Computed values

Within HSE06, a (001) film of CmAs (about 12 Å thick) is found to have a density of states within about 0.2 eV of the Fermi level of 0.065 states/eV per atom, a spin polarisation near the Fermi level of 87.26 % and a largest spin moment on one atom of 6.813 μB.